Simulation summary

Compound, Space group, Case, Theory, Remark, Result
TiN, Fm-3m, "open step along [11-2] on the N-ended (111) surface, unreconstructed, one layer high, from the vicinal (375) surface with terraces 7.4 Å wide, second lowest-energy edge termination in PBEsol at midway chemical potentials, whose least coordinated atom is N with 2 neighbours, stoichiometric", r2SCAN+rVV10 on rescaled PBEsol geometries, such dipoles came out smaller than the few measured ones, step dipole moment per period (positive if it lowers the work function) 0.815 D
aqueous oxidation of the Si-Si bond of Si(OSiH3)3-SiH3 (a cluster model of silicon under its native oxide) by peracetic acid, -, "3 extra explicit H2O, [etchant] = 1 M, multistep oxidation pathway", ωB97M-V/C-PCM//B3LYP-D4, this method missed its lab check, "Gibbs energy barrier at 25 °C (largest rise from the reactants or any minimum reached first) 96.8 kJ/mol; log10 of the Eyring rate per bond in s⁻¹ (25 °C, 1 mol/L of etchant) -4.2"